r2SCAN gives Hf2S [P63/mmc] a density ρ of 11.11 g cm⁻³, an energy relative to the most stable decomposition products of -44 meV per atom, a cohesive energy of 6.40 eV/atom and a DOS(E_F) of 0.37 per eV per atom. In experiments on it, the density is 11 g/cm³ (x-ray). r2SCAN+rVV10 gives Na2GeS3 [P21/c] a density ρ of 2.61 g cm⁻³, an energy relative to the most stable decomposition products of -10 meV per atom and a cohesive energy of 3.59 eV/atom. Measurements on it find a density of 2.6 g/cm³ (monoclinic, calculated from lattice parameters, X-ray). r2SCAN predicts that the calcium tin fluoride CaSnF6 [R-3] has a density ρ of 3.31 g cm⁻³, an energy relative to the most stable decomposition products of -90 meV per atom and a cohesive energy of 4.65 eV/atom. r2SCANh gives the calcium magnesium zinc oxide Ca7MgZn8O16 [Cm] a density ρ of 4.84 g cm⁻³ and an energy relative to the most stable decomposition products of 74 meV per atom. r2SCAN+rVV10 gives CsCdP [P63/mmc] a density ρ of 4.79 g cm⁻³, an energy relative to the most stable decomposition products of 28 meV per atom and a cohesive energy of 2.35 eV/atom. r2SCAN gives ordered Ba0.5Sr0.5V2N4 [P-31m] a density ρ of 4.35 g cm⁻³, an energy relative to the most stable decomposition products of -34 meV per atom and a cohesive energy of 5.54 eV/atom. r2SCAN gives the strontium calcium indium nitride SrCaInN [Cmcm] a density ρ of 4.37 g cm⁻³, an energy relative to the most stable decomposition products of 7 meV per atom, a cohesive energy of 3.53 eV/atom and a DOS(E_F) of 0.28 per eV per atom. r2SCAN gives the cobalt zinc antimonide CoZnSb2 [P-3m1] a density ρ of 8.00 g cm⁻³, an energy relative to the most stable decomposition products of 75 meV per atom, a cohesive energy of 2.86 eV/atom and a DOS(E_F) of 0.36 per eV per atom.